Calculated properties

Compound & Case & Method & Remark & Result \\
\hline
amorphous InGaZnO$_{4}$ with a low mass density of 5.24 g cm⁻³ & O atom (bonded to 1 In, 1 Ga and 1 Zn; 3.79 Å from the defect) at interstitial H (charge -1; as H on metal; nearest metals In at 1.8 Å, In at 2.9 Å, Zn at 3.3 Å, In at 3.4 Å and Zn at 3.5 Å) & r2SCAN & not checked against measurements; a learned potential made the glass; usually not the lowest form at this charge; without the cell's charged background, about 0.2 eV higher per unit of positive charge; with the core hole its sign may differ & initial-state ΔBE(O 1s) vs. the O mean in the defect-free film 0.10 eV; change in the atom's initial-state O 1s binding energy on introducing the defect 0.01 eV \\
a-SiO$_{2}$ (4.1 OH/nm²) & reaction [C4H7O2]* + Hf(NMe2)4 → NMe2* + [C4H7O2]Hf(NMe2)3 (Hf(NMe2)4 = tetrakis(dimethylamido)hafnium) at a full inhibitor layer of butanoic acid (bound by nPrCOOH + OH* → C4H7O2* + H2O; 3.4 per nm²), less one molecule per cell,, lateral cell area: 1.45 nm² & ωB97M-V//r2SCAN+rVV10 & not checked against measurements; a higher saddle may lie on the way; an unconfirmed saddle; one patch of a glass that a learned potential made; the slab has a lower form & apparent activation energy relative to the separated reactants 0.00 eV; activation energy from the adsorbed state 1.09 eV \\